First-principles data

Q: What does r2SCAN give for a pair made of a B dopant on a Ga site and a Ga-site vacancy (B_Ga–V_Ga) in GaN (charge 0, C1 symmetry, local vibrational mode: the 2nd highest of 6) (remark: the ground state's spin is unsure; may lie within the host's longitudinal optical band)?
A: The share of the mode's kinetic energy (on the defect's B) is 0.36, the share of the mode's kinetic energy (on an N 1.59 Å from the defect's B) is 0.13, the share of the mode's kinetic energy (on an N 1.65 Å from the defect's B, the higher in share of 2 such) is 0.13, the share of the mode's kinetic energy (on an N 1.65 Å from the defect's B, the lower in share of 2 such) is 0.05, the share of the mode's kinetic energy (on an N 1.67 Å from the defect's B) is 0.05 and the angle of the motion from the c axis (for the defect's B) is 35 degrees.